monoclinic Cr2O(PO4) in C2/c, at 300 K
functional: r²SCAN+U
κ_L along a in a single 100 nm grain: 6.9 W m⁻¹ K⁻¹
lattice thermal conductivity along the b axis within a single 100 nm grain: 4.0 W m⁻¹ K⁻¹
c-axis lattice thermal conductivity of a single 100 nm grain: 4.4 W m⁻¹ K⁻¹